Calculated properties

When Rb3Ag2AuCl6 (C2/m, no. 12) is calculated with BEEF-vdW, the average electron effective mass is 0.66 mₑ.
When ordered AlTe0.5S0.5 (C2/m, no. 12) is calculated with rVV10, the average electron effective mass is 0.38 mₑ.
When LiCd2InS4 (I-42m, no. 121) is calculated with r²SCAN, the average electron effective mass is 0.23 mₑ.
We ran TASK on barium aluminum tantalate (P4/mmm, no. 123) (remark: doubtful) and found that its average electron effective mass is 0.46 mₑ.
When Ga2TaNbO8 (P2) is calculated with r²SCAN+D3(BJ) (remark: doubtful), the average electron effective mass is 1.19 mₑ.
When ordered RbNaSe0.5Te0.5 (P4mm, no. 99) is calculated with r²SCAN, the average electron effective mass is 0.26 mₑ.
When BaCF (C2/m, no. 12) is calculated with r²SCAN+D3(BJ)-ATM, the average electron effective mass is 0.88 mₑ.
We ran TASK on RbTlI2 (R3m, no. 160) and found that its average electron effective mass is 0.53 mₑ.
When Sc2WN4 (Fddd) is calculated with TASK, the average electron effective mass is 0.45 mₑ.
When ordered In0.5Ga0.5S (P21/m, no. 11) is calculated with TASK, the average electron effective mass is 0.62 mₑ.
When Rb2NaInI4 (P2/m) is calculated with DFT-LDA, the average electron effective mass is 0.51 mₑ.
When NbIrPb (F-43m, no. 216) is calculated with AK13, the average electron effective mass is 0.25 mₑ.
We ran GGA-PBEsol on BaBi2O6 (P-31m, no. 162) and found that its average electron effective mass is 0.44 mₑ.
When RbCsO (F-43m, no. 216) is calculated with LAK, the average electron effective mass is 0.36 mₑ.
When ordered Na0.5K0.5H (R3m, no. 160) is calculated with LMBJ, the average electron effective mass is 0.72 mₑ.
When CsSnSbBr6 (P312, no. 149) is calculated with r²SCAN, the average electron effective mass is 0.73 mₑ.
When Na3Tl2Br5 (C2/m, no. 12) is calculated with r²SCAN, the average electron effective mass is 0.79 mₑ.
We ran LDA+U on LiAg3ZrSe4 (P-43m, no. 215) and found that its average electron effective mass is 0.23 mₑ.
We ran TASK on AuGaSiSe4 (I-4, no. 82) and found that its average electron effective mass is 0.21 mₑ.
We ran AM05 on tribarium tungstate (C2/m, no. 12) and found that its average electron effective mass is 0.74 mₑ.
We ran DFT-LDA on ordered Sc0.5Al0.5N (R3m, no. 160) (remark: doubtful) and found that its average electron effective mass is 1.64 mₑ.
When LiLaSTe (P3m1, no. 156) is calculated with HISS (remark: doubtful), the average electron effective mass is 0.76 mₑ.
We ran PBEsol+U on CsCuTe (P63/mmc, no. 194) and found that its average electron effective mass is 0.13 mₑ.
We ran SCAN on Sr2AlBiO6 (I4/m) and found that its average electron effective mass is 0.37 mₑ.
We ran r²SCAN+D3(BJ)-ATM on ordered Ca2AsCl0.5I0.5 (R-3m, no. 166) and found that its average electron effective mass is 0.45 mₑ.
When BeMg4SSe4 (R3m, no. 160) is calculated with HSE, the average electron effective mass is 0.22 mₑ.
We ran r²SCAN on PbFCl-type lanthanum fluoroselenide (P4/nmm, no. 129) and found that its average electron effective mass is 0.47 mₑ.
We ran GGA-PBEsol on ordered PbS0.8Te0.2 (C2/m, no. 12) (remark: doubtful: the gap is so narrow that the bands may be inverted) and found that its average electron effective mass is 0.12 mₑ.
We ran PBEsol+D3(BJ) on ordered Rb0.5Na0.5HCl2 (I422, no. 97) and found that its average electron effective mass is 0.44 mₑ.
We ran GGA-PBEsol on Ba4Sr2Te5S (Cm, no. 8) (remark: doubtful) and found that its average electron effective mass is 0.36 mₑ.
We ran GGA-PBEsol on SrAl2O4 (Ama2) and found that its average electron effective mass is 0.43 mₑ.
When PbMgSnSe3 (Imm2, no. 44) is calculated with AM05, the average electron effective mass is 0.19 mₑ.